1. near-interface In_Al in an a-Al<sub>2</sub>O<sub>3</sub>/a-In<sub>3</sub>GaZn<sub>2</sub>O<sub>8</sub> stack, a-Al<sub>2</sub>O<sub>3</sub> side, 0.3 Å from interface 1, site with 4 O nearest neighbors: HSE06 (remark: one site in one model; a charge may be bound only by the small cell; this method missed its lab check) isotropic O-17 hyperfine coupling of the atom with the most spin (charge state +1) -52.2 MHz
2. interstitial O near the interface of amorphous HfO2 on monolayer MoS2, 5.5 Å into the amorphous HfO2 from interface 1, bonded to 1 Hf + 1 O at charge +1, bonded to 3 Hf at charge -2: HSE06+D3(BJ) (remark: one site in one model; this method missed its lab check) isotropic O-17 hyperfine coupling of the atom with the most spin (charge state +1) -56.2 MHz